Calculated properties

Task: estimate the r²SCAN+U result for Li₂V₃O₅ [P4₂/m].
Answer: volume 9.1 Å³ per atom

Q: What does r²SCAN+rVV10 give for NbRuS4 [R-3m]?
A: The volume is 18.9 Å³ per atom.

Task: estimate the r2SCAN result for Ta₂RhZn [P4/mmm].
Answer: volume 15.6 Å³ per atom

Q: What does r²SCAN+rVV10 give for Bi2SbSe5 [P-3m1]?
A: The volume is 27.9 Å³ per atom.